Calculations on trigonal GaAl₂Bi₃ (P3m1, no. 156) with revPBE yield a calculated band gap of 0.00 eV.